gas-phase dissociative electron attachment e⁻ + Rh(MeCp)(C2H4)2 → Rh(MeCp)(C2H4)⁻ + C2H4
functional: B2GP-PLYP-D3(BJ)//ωB97X-D3(BJ)
remark: not checked against measurements
thermochemical threshold at 0 K: 0.99 eV

gas-phase reaction e + NSi₂H₆ → SiH₃⁺ + SiH₃N + 2e, parent molecule: disilylaminyl radical
functional: r2SCAN-D4//ωB97X-D3(BJ)
remark: not checked against measurements
thermochemical threshold at 0 K: 12.28 eV

fragmentation of gaseous GeF₂(OH) into GeF₂ and OH⁻ upon electron capture
functional: ωB97M-V//ωB97X-D3(BJ)
remark: not checked against measurements
thermochemical threshold at 0 K: 0.13 eV

gas-phase dissociative electron attachment e⁻ + Ga(OEt) → Ga⁻ + OEt
functional: B2GP-PLYP-D3(BJ)//ωB97X-D3(BJ)
remark: not checked against measurements; an atom's spin-orbit lowering may be too small; a structure keeps a stray imaginary mode
thermochemical threshold at 0 K: 3.97 eV

gas-phase dissociative ionization e⁻ + TaF5(OMe2) → TaF4(OMe2)⁺ + F + 2 e⁻
functional: PBE0-D3(BJ)//ωB97X-D3(BJ)
remark: not checked against measurements
thermochemical threshold at 0 K: 12.38 eV

fragmentation of gaseous La(SiH₃)₃ into La(SiH₃)₂ and SiH₃⁻ upon electron capture
functional: PBE0-D3(BJ)//ωB97X-D3(BJ)
remark: not checked against measurements
thermochemical threshold at 0 K: 0.98 eV

gas-phase ion-pair formation e⁻ + C2H3F → CHF=CH⁺ (rearranged) + H⁻ + e⁻, parent molecule: fluoroethylene
functional: CCSD(T)//ωB97X-D3(BJ)
remark: not checked against measurements
thermochemical threshold at 0 K: 12.88 eV

gas-phase dissociative electron attachment e⁻ + c-Si5H10 → H9Si5⁻ (SMILES [SiH]1[SiH2][SiH2][SiH2][SiH2]1) + H, parent molecule: cyclopentasilane
functional: B2GP-PLYP-D3(BJ)//ωB97X-D3(BJ)
remark: not checked against measurements
thermochemical threshold at 0 K: 1.26 eV

dissociative attachment process e + ZrFCl₃ → F + ZrCl₃⁻ in the gas phase
functional: ωB97M-V//ωB97X-D3(BJ)
remark: not checked against measurements; a ground state's spin is unsure
thermochemical threshold at 0 K: 5.06 eV

process CrO₂(OH)₂(g) + e⁻ → CrO(OH)₂(g) + O⁺(g) + 2e⁻
functional: CCSD(T)//ωB97X-D3(BJ)
remark: not checked against measurements; a large triples correction
thermochemical threshold at 0 K: 18.35 eV

dissociative attachment process e + Sn(O)H → H + SnO⁻ in the gas phase
functional: PBE0-D3(BJ)//ωB97X-D3(BJ)
remark: not checked against measurements
thermochemical threshold at 0 K: 0.15 eV

gas-phase dissociative ionization e⁻ + AlMeBr → AlMe + Br⁺ + 2 e⁻
functional: CCSD(T)//ωB97X-D3(BJ)
remark: not checked against measurements
thermochemical threshold at 0 K: 14.53 eV

gas-phase dissociative electron attachment e⁻ + iPr-amd → CH3CNCH(CH3)2⁻ + NiPr, parent molecule: the neutral radical of the N,N'-diisopropylacetamidinato ligand
functional: ωB97M-V//ωB97X-D3(BJ)
remark: not checked against measurements
thermochemical threshold at 0 K: 2.80 eV

gas-phase dissociative ionization e⁻ + Nb(O)Me2 → Nb(O)Me⁺ + CH3 + 2 e⁻
functional: ωB97M-V//ωB97X-D3(BJ)
remark: not checked against measurements
thermochemical threshold at 0 K: 10.24 eV

the gas-phase dissociative ionization e⁻ + ZnEt2(NH3) → ZnEt(NH3)⁺ + C2H5 + 2 e⁻
functional: B2GP-PLYP-D3(BJ)//ωB97X-D3(BJ)
remark: not checked against measurements
thermochemical threshold at 0 K: 7.70 eV

process TiCl₄(g) + e⁻ → TiCl₃(g) + Cl⁺(g) + 2e⁻
functional: r2SCAN-D4//ωB97X-D3(BJ)
remark: not checked against measurements
thermochemical threshold at 0 K: 17.18 eV

GaCl₂(PH₃)⁺ formation from gas-phase GaCl₃(PH₃) (e⁻ + GaCl₃(PH₃) → GaCl₂(PH₃)⁺ + Cl + 2e⁻)
functional: CCSD(T)//ωB97X-D3(BJ)
remark: not checked against measurements
thermochemical threshold at 0 K: 11.06 eV

gas-phase ion-pair dissociation e⁻ + PO₂Cl → PO₂⁺ + Cl⁻ + e⁻
functional: r2SCAN-D4//ωB97X-D3(BJ)
remark: not checked against measurements
thermochemical threshold at 0 K: 10.74 eV

the gas-phase dissociative electron attachment e⁻ + ReOF5 → ReF5⁻ + O
functional: B2GP-PLYP-D3(BJ)//ωB97X-D3(BJ)
remark: not checked against measurements
thermochemical threshold at 0 K: 2.06 eV

gas-phase dissociative ionization e⁻ + MoF5(SMe) → MoF4(SMe)⁺ + F + 2 e⁻
functional: B2GP-PLYP-D3(BJ)//ωB97X-D3(BJ)
remark: not checked against measurements
thermochemical threshold at 0 K: 12.30 eV

process BF₂Cl(g) + e⁻ → BFCl(g) + F⁺(g) + 2e⁻
functional: B2GP-PLYP-D3(BJ)//ωB97X-D3(BJ)
remark: not checked against measurements
thermochemical threshold at 0 K: 24.53 eV

the gas-phase ion-pair formation e⁻ + PH2F → PH2⁺ + F⁻ + e⁻
functional: B2GP-PLYP-D3(BJ)//ωB97X-D3(BJ)
remark: not checked against measurements
thermochemical threshold at 0 K: 11.10 eV

dissociative attachment process e + TiClBr₂ → Br + TiClBr⁻ in the gas phase
functional: CCSD(T)//ωB97X-D3(BJ)
remark: not checked against measurements; a ground state's spin is unsure
thermochemical threshold at 0 K: 2.62 eV

gas-phase dissociative ionization e⁻ + BH3(NHMe2) → BH3⁺ + HNMe2 + 2 e⁻
functional: CCSD(T)//ωB97X-D3(BJ)
remark: not checked against measurements
thermochemical threshold at 0 K: 13.51 eV

gas-phase dissociative ionization e⁻ + Cu(OtBu) → Cu⁺ + OtBu + 2 e⁻
functional: B2GP-PLYP-D3(BJ)//ωB97X-D3(BJ)
remark: not checked against measurements
thermochemical threshold at 0 K: 10.54 eV

fragmentation of gaseous La(NH₂)₃ into La(NH₂)₂ and NH₂⁻ upon electron capture
functional: ωB97M-V//ωB97X-D3(BJ)
remark: not checked against measurements
thermochemical threshold at 0 K: 3.44 eV

gas-phase ion-pair formation e⁻ + GeEtCl3 → GeEtCl2⁺ + Cl⁻ + e⁻
functional: ωB97M-V//ωB97X-D3(BJ)
remark: not checked against measurements
thermochemical threshold at 0 K: 7.95 eV

gas-phase dissociative electron attachment e⁻ + tBuNHNH2 → CH3C(CH2)(CH3)NHNH2⁻ + H, parent molecule: tert-butylhydrazine
functional: ωB97M-V//ωB97X-D3(BJ)
remark: not checked against measurements
thermochemical threshold at 0 K: 3.70 eV

gas-phase dissociative ionization e⁻ + SnMe3(OiPr) → SnMe2(OiPr)⁺ + CH3 + 2 e⁻
functional: r2SCAN-D4//ωB97X-D3(BJ)
remark: not checked against measurements
thermochemical threshold at 0 K: 9.08 eV

dissociative ionization of gaseous As(CF₃) to As + CF₃⁺ + 2 e⁻ by electron impact
functional: r2SCAN-D4//ωB97X-D3(BJ)
remark: not checked against measurements
thermochemical threshold at 0 K: 11.40 eV

the gas-phase dissociative electron attachment e⁻ + NiCl2(PH3) → NiCl2⁻ + PH3
functional: B2GP-PLYP-D3(BJ)//ωB97X-D3(BJ)
remark: not checked against measurements
thermochemical threshold at 0 K: -2.58 eV

gas-phase dissociative electron attachment e⁻ + BMe2(OtBu) → BMe2 + OtBu⁻
functional: r2SCAN-D4//ωB97X-D3(BJ)
remark: not checked against measurements
thermochemical threshold at 0 K: 3.71 eV